DFT results

CdAg₂GeTe₂Se₂ in C2 by HSE06 -> computed band gap E_g 1.0 eV